First-principles data

Crystal & Space group & System & experiment & Theory & Remark & Result \\
\hline
MgSnN$_2$ (magnesium tin nitride) & P3m1 & (11-20) surface, 8.6 Å film & - & PBEsol & doubtful: it includes the strain energy of another functional's geometry & surface energy 1.4 J/m2 \\
W$_3$MoS$_6$Se$_2$ & Pm & point defect Br$_{S}$ (site 5 of 6), 1 in 12 & - & PBE & doubtful: it includes the strain energy of another functional's geometry & substitution energy E$_{sub}$ 1.6 eV \\
HfTa$_4$NbN$_6$ (hafnium tantalum niobium nitride) & Cm & - & - & SevenNet-0 (machine-learned potential) & - & average volume per atom 11 Å³ per atom \\
rhombohedral Sb & R-3m & (0001) surface, 7.3 Å film & bulk Sb (amorphous): band gap = 0.1 eV & PW91 & - & theoretical energy band gap 0.0 eV \\